Task: estimate the rev-vdW-DF2 result for the band of the symmetric Si-H stretch of SiH2 bonded to Cl and Ge (one mode per cell) at the reacting site after the step SiH2Cl2(g) → SiH2Cl* + Cl* (at the two atoms of one dimer (bare Si and bare Ge)) on otherwise H-covered Si(001)-2×1 (2.4 nm² cell) (remark: the product may have lower forms).
Answer: avg. bond length (stretching bonds) 1.496 angstrom